{"compound": "AsGe5Nb3", "space_group": "C2", "method": "rev-vdW-DF2", "density of states within about 0.2 eV of the Fermi energy [states/eV per atom]": 0.373}
{"compound": "Sn2In2Te5", "space_group": "P-3m1", "method": "DFT (LDA)", "density of states within about 0.2 eV of the Fermi energy [states/eV per atom]": 0.313}